1. Bi2Te2S, two-dimensional (2D) nanosheet: PBE+D3(BJ) (remark: doubtful: it includes the strain energy of another functional's geometry) mixing enthalpy ΔH_mix with respect to Bi2Te3 and Bi2S3 in the same 2D structure 30.74 meV atom⁻¹